Cu3As (copper(I) arsenide) (Pm-3m, #221), (111) surface by the study of adsorption in HSE06 (starting from r²SCAN's structures) => energy of sulfur adsorption with the Heyd–Scuseria–Ernzerhof (HSE06) functional -0.325 eV